Computed values

1. ScTi2Al5 (space group I4/mmm): r2SCAN modulus of elasticity in shear 81 GPa, tensile modulus 193 GPa
2. Sc4CP2 (space group Pbam): r2SCAN modulus of elasticity in shear 67 GPa, tensile modulus 165 GPa
3. Ag2ZnO4 (space group I41/amd): r2SCAN+U modulus of elasticity in shear 30 GPa, tensile modulus 81 GPa
4. U2RuGa8 (space group P4/mmm): r2SCAN modulus of elasticity in shear 67 GPa, tensile modulus 165 GPa
5. CaEuTbNbO6 (space group P-1): r2SCAN modulus of elasticity in shear 75 GPa, tensile modulus 193 GPa
6. Pt2NiCo (space group P4/mmm): r2SCAN modulus of elasticity in shear 108 GPa, tensile modulus 279 GPa
7. Sb8S3 (space group R-3m): r2SCAN+rVV10 modulus of elasticity in shear 23 GPa, tensile modulus 57 GPa
8. CoFe3 (space group P4/mmm): r2SCAN modulus of elasticity in shear 108 GPa, tensile modulus 273 GPa
9. TaNb2B4 (space group Immm): r2SCAN modulus of elasticity in shear 217 GPa, tensile modulus 522 GPa
10. Hg4SeS3 (space group R3m): r2SCAN modulus of elasticity in shear 14 GPa, tensile modulus 39 GPa
11. MgLi2H4 (space group Cmmm): r2SCAN+rVV10 modulus of elasticity in shear 26 GPa, tensile modulus 61 GPa
12. Al2GaC (space group P63/mmc): r2SCAN modulus of elasticity in shear 57 GPa, tensile modulus 147 GPa